Calculated properties

RbAlTiO4 (space group Pna21, #33) was studied in r²SCAN + SOC, where its valence spin splitting equals 0.00 meV and its conduction spin splitting equals 0.00 meV.